Computed values

At the rev-vdW-DF2//r2SCAN+rVV10 level, the reaction O-[C4H12NSi]* + Hf(NMe2)4 → O-Hf(NMe2)3* + [C4H12NSi]NMe2 (Hf(NMe2)4 = tetrakis(dimethylamido)hafnium) at a full inhibitor layer of bis(dimethylamino)dimethylsilane (bound by SiMe2(NMe2)2 + H* → SiC4H12N* + C2H7N; 1.8 per nm²), less one molecule per cell, on amorphous Al2O3 with 7.2 OH per nm² (1.11 nm² cell) (remark: not checked against measurements; one patch of a glass that a learned potential made; the slab has a lower form) shows a final-state energy with products adsorbed, relative to reactants at infinite separation of 0.14 eV and an overall reaction energy, separated reactants to separated products of -0.03 eV.

At the r2SCAN+rVV10//rev-vdW-DF2 level, the dissociation step *Al(CH2CHCH2)(C2H5) → *Al(C2H5) + *CH2CHCH2 on the (110) facet of RhAl terminated by both Al and Rh (remark: this method puts whole depositions too far uphill; a bond is so stretched that an adsorbate may be little more than its pieces) shows a ΔE_rxn (species adsorbed separately) of -0.34 eV.